First-principles data

Task: estimate the GW (G0W0 from LDA) result for AlTaO4 (P-4m2) (under 6 GPa pressure).
Answer: calculated Eg^dir 5.012 eV

Task: estimate the revPBE result for Cu2InGaO4 (P2/m) (on the lattice of Cu2InAlO4).
Answer: calculated bandgap 0.80 eV

Task: estimate the PBEsol result for MnPd2 (Pnma) (uniaxial strain ∥ [001]: +1.5%).
Answer: longest Pd–neighbour distance in the first coordination sphere 2.775 Å and average strain perpendicular to the loading direction -0.469 %

Q: What does SevenNet-l3i5 (machine-learned potential) give for ordered Ge1.5Si1.5N4 (C2) (+2.4% (010) biaxial strain)?
A: The average volume per atom is 10.9 Å3/atom.

Task: estimate the HSE06 result for ordered Zr0.5Ti0.5N (P-6m2).
Answer: calculated bandgap 0.00 eV

Q: What does PBEsol give for GeSc2Se2Te2 (I-4m2) (+1.6% equibiaxial strain in (001), other strain components zero)?
A: The strain energy is 5.871 meV/atom and the average in-plane stress (σxx + σyy)/2 (tensile > 0) is 2.422 GPa.

Task: estimate the PBEsol result for Ga7AlP8 (P-4m2).
Answer: static dielectric constant ε0 12.4

Task: estimate the HSE06@PBE result for a freestanding sheet of BiSbSeTe2 (remark: doubtful).
Answer: electron affinity (EA) 4.17 eV